Calculated properties

We ran r2SCAN+rVV10 on HgInUCl6 (P-31c) and found that its average QTAIM atomic volume of Hg is 40.5 Å³, its average QTAIM atomic volume of In is 33.3 Å³, its average QTAIM atomic volume of U is 17.6 Å³ and its average QTAIM atomic volume of Cl is 33.6 Å³.
When CoFe2 (No. 123) is calculated with r2SCAN, the net spin moment is 2.45 μB/atom.
We ran r2SCAN on YRh6In5 (Cmmm) and found that its real part ε1 of the complex permittivity for 633 nm light is 3.5 and its imaginary part of the dielectric constant at a wavelength of 633 nm is 18.
We ran r2SCAN on Co2La5Sb (No. 140) and found that its La 5d PDOS per atom integrated over occupied states is 2.3, its EF-referenced center of mass of the occupied La 5d partial DOS is -1.72 eV, its La 4f PDOS per atom integrated over occupied states is 0.2, its EF-referenced center of mass of the occupied La 4f partial DOS is -1.19 eV, its Co 3d PDOS per atom integrated over occupied states is 7.8 and its EF-referenced center of mass of the occupied Co 3d partial DOS is -1.78 eV.
When LaPt4ZnAl2 (R-3m) is calculated with r2SCAN, the average QTAIM atomic volume of La is 21.4 Å³, the average QTAIM atomic volume of Pt is 24.5 Å³, the average QTAIM atomic volume of Zn is 9.5 Å³ and the average QTAIM atomic volume of Al is 6.1 Å³.
We ran r2SCAN+rVV10 on C12H12HoNaO12 (No. 20) (remark: 4f levels left out) and found that its calculated Eg^dir is 3.04 eV.
When K2NaO12Pu3 (No. 166) is calculated with r2SCAN+U, the magnetisation μ0M is 0.040 T.
We ran r2SCAN+rVV10 on LuCmTe3 (No. 63) and found that its electron DOS effective mass is 0.67 m_0, its Nc at room temperature is 1.4e+19 cm^-3, its CB1–CB2 separation within the CBM spin channel is 0.22 eV, its mh is 0.44 m_0, its valence-band density-of-states effective mass is 0.55 m_0 and its effective density of states in the valence band at room temperature is 1e+19 cm^-3.
We ran r2SCAN+rVV10 shifted to the HSE06 gap on Cs2MgS2 (No. 72) and found that its photon energy hν at the 1 per micron onset of direct absorption is 4.29 eV, its calculated optical absorption onset relative to Eg is 0.44 eV, its photon energy hν at the 10 per micron onset of direct absorption is 4.93 eV, its coefficient of direct absorption for 589 nm light is 0.00 per μm and its ideal PCE at 0.5 μm absorber thickness (direct transitions only) is 0.0 %.
We ran r2SCAN on CmSiO4 (No. 141) and found that its Cm magnetic moment is 6.04 Bohr magnetons and its on-site magnetic moment m_O is -0.12 Bohr magnetons.
We ran r2SCAN on Al9NiSr (No. 194) and found that its spectral width of the hyperbolic regime is 0.00 eV and its absorptive part ε2 of the interband dielectric function averaged from 800 to 2500 nm is 61.
When Au2Ca3Zn (No. 123) is calculated with r2SCAN, the Ca 3d contribution to N(EF) in states per eV per Ca atom is 0.68, the Au 5d contribution to N(EF) in states per eV per Au atom is 0.052 and the Zn 3d contribution to N(EF) in states per eV per Zn atom is 0.006.